DFT-r2SCAN run on LiEuIrH6 (F-43m) finished: ΔEf = -0.62 eV/atom
DFT-r2SCAN run on Rh₂Si₂Y₃ (No. 57) finished: ΔEf = -1.01 eV/atom